Calculations on a Si•(O₂Si) dangling bond near the Si(111)/SiO2 boundary (1.4 Å into the amorphous SiO2 from interface 1, total charge 0, reaction: Si-H + HF → Si-F + H2) with r2SCAN + transition-state theory with a kT/h prefactor (remark: one path at one site in one model; the products have a lower arrangement; not checked against measurements) yield a log10 k_−1 (k_−1 in s⁻¹, reverse step, ZPE-corrected) at 125 °C of -12.1 and a log10 k_−1 (k_−1 in s⁻¹, reverse step, ZPE-corrected) at 400 °C of -1.6.